Computed values

Task: estimate the optB88-vdW//rev-vdW-DF2 result for the reaction HI* → H* + I* on Ru(0001) precovered with 1.9 (EtCp) per nm² (1.59 nm² surface supercell) (remark: the same calculation in rev-vdW-DF2 missed its lab check on clean surfaces' barriers; any barrier to entering the layer is left out).
Answer: transition-state energy relative to the gas-phase reactant -0.52 eV

Q: What does rev-vdW-DF2 give for SiCl$_4$* dissociation to SiCl$_3$* + Cl* on the Co/Si termination of CoSi(100), EtCp-precovered at 1.9 nm⁻² (1.56 nm² surface supercell) (remark: this method missed its lab check on clean surfaces' barriers; any barrier to entering the layer is left out; DFT didn't follow the whole path)?
A: The transition-state energy relative to the gas-phase reactant is -0.12 eV.

Task: estimate the r2SCAN+rVV10//rev-vdW-DF2 result for the reaction Rh(acac)(cod)* → Rh(cod)* + acac* on Rh(111) precovered with 5.7 NH per nm² (1.57 nm² cell, acac: acetylacetonate, cod: 1,5-cyclooctadiene) (remark: the same calculation in rev-vdW-DF2 missed its lab check on clean surfaces' barriers; any barrier to entering the layer is left out; the slab's lower magnetic state isn't used).
Answer: transition-state energy relative to the gas-phase reactant -0.87 eV

Q: What does optB88-vdW//rev-vdW-DF2 give for MoF$_6$(ads) → MoF$_5$(ads) + F(ads) on Mo(110) at an Al precoverage of 14.3 nm⁻² (1.12 nm² surface supercell) (remark: the same calculation in rev-vdW-DF2 missed its lab check on clean surfaces' barriers; the saddle is mainly another motion than the bond's breaking)?
A: The transition-state energy relative to the gas-phase reactant is -3.54 eV.

Q: What does r2SCAN+rVV10//rev-vdW-DF2 give for the reaction IrCp(CO)2* → Ir(cyclo[CCHCHCHCH])(CO)2* + H* on Ir(111) precovered with 1.9 (Cp) per nm² (1.61 nm² surface supercell) (remark: the same calculation in rev-vdW-DF2 missed its lab check on clean surfaces' barriers; the layer has a lower arrangement that the search missed)?
A: The transition-state energy relative to the gas-phase reactant is -3.09 eV and the change in transition-state energy from the clean surface, with both energies relative to the gas is 0.37 eV.

Q: What does r2SCAN+rVV10//rev-vdW-DF2 give for the decomposition of SiH$_3$N(CH$_3$)$_2$* to SiH$_2$N(CH$_3$)$_2$* + H* over silicon-terminated TaSi$_2$(10$\bar{1}$2) with preadsorbed iodine (6.5 atoms/nm²) (1.53 nm² surface supercell) (remark: the same calculation in rev-vdW-DF2 missed its lab check on clean surfaces' barriers; the surface itself rearranges; the search may have missed a lower arrangement of the layer)?
A: The transition-state energy relative to the gas-phase reactant is 1.47 eV.